{"formula": "YCu₄P₂", "sg": "P4₂/mnm", "xc": "optB86b-vdW", "D(E) averaged from about 0.4 eV below to about 0.4 eV above EF [states/eV per atom]": 0.281}
{"formula": "TaRuRh₂", "sg": "P4/mmm", "case": "iridium-on-ruthenium substitution, 1 out of 8", "xc": "DFT-LDA", "D(E) averaged from about 0.4 eV below to about 0.4 eV above EF [states/eV per atom]": 0.760}
{"formula": "HfNbPtS6", "sg": "P3m1", "case": "neutral S-on-Hf antisite, 36-atom cell", "xc": "rVV10", "D(E) averaged from about 0.4 eV below to about 0.4 eV above EF [states/eV per atom]": 0.253}
{"formula": "Nb₅C₄N", "sg": "R3̄m", "case": "oxygen-on-nitrogen substitution, 1 out of 4", "xc": "DFT (PBEsol)", "D(E) averaged from about 0.4 eV below to about 0.4 eV above EF [states/eV per atom]": 0.378}
{"formula": "TaNb₂Ge₂", "sg": "P4/mbm", "xc": "LDA (VWN)", "D(E) averaged from about 0.4 eV below to about 0.4 eV above EF [states/eV per atom]": 0.561}
{"formula": "L12 VRh₃", "case": "tin-on-vanadium substitution, 1 out of 8", "xc": "WC", "D(E) averaged from about 0.4 eV below to about 0.4 eV above EF [states/eV per atom]": 0.763}
{"formula": "NbW₃CN₃", "sg": "Cm", "case": "molybdenum-on-tungsten substitution (next to 1 C and 5 N), 1 out of 9", "xc": "r2SCAN meta-GGA", "D(E) averaged from about 0.4 eV below to about 0.4 eV above EF [states/eV per atom]": 0.357}
{"formula": "YCoGe", "sg": "P4/nmm", "xc": "PBEsol+SOC", "D(E) averaged from about 0.4 eV below to about 0.4 eV above EF [states/eV per atom]": 0.908}
{"formula": "SrCa₂YPt", "sg": "P4/mmm", "xc": "r2SCAN meta-GGA", "D(E) averaged from about 0.4 eV below to about 0.4 eV above EF [states/eV per atom]": 0.762}
{"formula": "ZrMnGa₅", "sg": "P4/mmm", "case": "aluminum-on-gallium substitution (12-fold site), 1 out of 20", "xc": "DFT (PBEsol)", "D(E) averaged from about 0.4 eV below to about 0.4 eV above EF [states/eV per atom]": 0.530, "electron spin polarization in an energy window around EF [%]": -30.92}
{"formula": "Zr3AlC2 MAX phase", "sg": "P63/mmc", "case": "Mg substituting for Al, 1 in 6", "xc": "HSE12", "D(E) averaged from about 0.4 eV below to about 0.4 eV above EF [states/eV per atom]": 0.246}
{"formula": "Ba₅NbN₄F₂", "sg": "Amm2", "case": "carbon-on-nitrogen substitution (4-fold site), 1 out of 16", "xc": "r2SCAN meta-GGA", "D(E) averaged from about 0.4 eV below to about 0.4 eV above EF [states/eV per atom]": 0.183}
{"formula": "Hf₄Ir₃Cu", "sg": "I4/mmm", "case": "zirconium-on-hafnium substitution, with 25% zirconium", "xc": "r²SCAN+SOC", "D(E) averaged from about 0.4 eV below to about 0.4 eV above EF [states/eV per atom]": 0.562}
{"formula": "La₃AlO", "sg": "Pm3̄m", "xc": "r²SCAN+D3(BJ)", "D(E) averaged from about 0.4 eV below to about 0.4 eV above EF [states/eV per atom]": 0.632}
{"formula": "RuCuZn₂", "sg": "P4/mmm", "case": "neutral vacant ruthenium site, supercell of 32 atoms", "xc": "r2SCAN meta-GGA", "D(E) averaged from about 0.4 eV below to about 0.4 eV above EF [states/eV per atom]": 0.360}
{"formula": "TaNbCo4", "sg": "P-6m2", "case": "neutral Nb vacancy, 36-atom cell", "xc": "r2SCAN meta-GGA", "D(E) averaged from about 0.4 eV below to about 0.4 eV above EF [states/eV per atom]": 1.123, "electron spin polarization in an energy window around EF [%]": -20.51, "M_tot per cell [Bohr magnetons]": 41.05, "maximum spin magnetic moment on a single atom [Bohr magnetons]": 1.770}